Computed values

formula & space group & method & remark & longitudinal optical phonon frequency at the Γ point [cm^-1] & experiment \\
\hline
anatase (TiO$_2$) & - & DFT (PBEsol) & the highest of several in any direction & 841 & - \\
rock salt TiN & No. 225 & revPBE & the same as its TO mode, since it is a metal in this method & 493 & - \\
InTe & Fm-3m & rev-vdW-DF2 & the same as its TO mode, since it is a metal in this method & 85.0 & - \\
Ag$_2$MoO$_4$ & No. 227 & r2SCAN+D4 & the highest of several & 866 & - \\
tetragonal BaWO$_4$ & - & RPBE & the highest of several in any direction & 856 & - \\
KLuW$_2$O$_8$ & No. 15 & DFT (PBEsol) & the highest of several in any direction & 924 & - \\
chalcopyrite CuGaS2 & I-42d & DFT (r2SCAN) & the highest of several in any direction & 390 & - \\
scheelite CaWO$_4$ & - & PBE+U & the highest of several in any direction & 868 & - \\
Ba$_3$V$_2$O$_8$ & No. 166 & PBE0 & the highest of several in any direction & 962 & - \\
tetragonal SrWO$_4$ & - & B3LYP & the highest of several in any direction & 900 & - \\
YAG (Y$_3$Al$_5$O$_{12}$) & No. 230 & DFT (r2SCAN) & the highest of several & 859 & - \\
perovskite KMgF3 & Pm-3m & B3LYP & the highest of several & 535 & - \\
MgAl$_2$O$_4$ spinel & No. 227 & RPBE & the highest of several & 800 & - \\
pyrochlore Y2Ti2O7 & Fd-3m & r2SCAN0 & the highest of several & 767 & - \\
alpha-GaN & - & DFT (PBE) & the highest of several in any direction & 696 & zone-centre LO phonon = 746 cm⁻¹ (wurtzite, single crystal, E1) \\
α-KHF2 & I4/mcm & PBE+D3 & the highest of several in any direction & 1762 & - \\
monoclinic LaVO$_4$ & - & DFT (LDA) & the highest of several in any direction & 949 & - \\